DFT results

When 3R-tantalum(IV) sulfide is calculated with optB88-vdW (remark: doubtful: it includes the strain energy of another functional's geometry), the enthalpy of formation is -1.23 eV/atom. Experimentally, TaS2 (hexagonal) has a formation enthalpy of -354 kJ/mol (298 K).